First-principles data

Calculations on Cs2MoNaF6 (#225) with GGA-PBE yield a shear modulus (Hill average) of 16.60 GPa, a Young's modulus (Hill average) of 42.76 GPa, an elastic constant C11 of 51.60 GPa, an elastic constant C12 of 24.55 GPa, an elastic constant C44 of 19.04 GPa and a largest spin moment on one atom of 1.706 μB.

Calculations on ordered Sn0.25Ge0.125Si0.625 (#35) with GFN1-xTB (tight binding) yield a shear modulus (Hill average) of 32.23 GPa and a Young's modulus (Hill average) of 83.92 GPa.